A (001) slab of rock-salt magnesium sulfide (film thickness 10.4 Å) was studied in PBEsol, where its surface energy per unit area equals 0.5 J/m^2.